We ran DFT-PBE on GeO₇Sc₂Si in Cm, monoclinic (remark: doubtful) and found that its direction-averaged hole mass m_h (harmonic mean) is 3.008 m₀.
We ran GFN1-xTB (tight binding) on ordered W₀.₅Mo₀.₅Se₂ in Pmmn, orthorhombic (-1% uniaxial strain along [010]) and found that its E(ε) − E(0) is 0.460 meV/atom and its uniaxial stress (+ tensile, − compressive) is -0.794 GPa.
When ordered Ru₂Si₀.₂₅Ge₀.₇₅ in P6̄m2, hexagonal is calculated with SevenNet-0 (machine-learned potential), the elastic constant C11 is 267.9 GPa, the elastic constant C12 is 305.3 GPa, the elastic constant C13 is 201.6 GPa, the elastic constant C33 is 337.6 GPa and the elastic constant C44 is 20.49 GPa.
We ran DFT-PBEsol on BHfMn in P6̄2m, hexagonal and found that its formation enthalpy is -0.58 eV per atom.